DFT results

Calculations on nickel substituting for aluminum in Al$_{2}$SbAs (P$\bar{4}$m2, No. 115) (alloy with an ordered atomic arrangement) with DD-RSH-CAM yield a shortest Ni–As bond length, q = 0 of 2.47 angstrom, a Δr(Ni) from the lattice site, q = 0 of 0.23 angstrom, a shortest Ni–As bond length, q = -1 of 2.50 angstrom and a Δr(Ni) from the lattice site, q = -1 of 0.15 angstrom.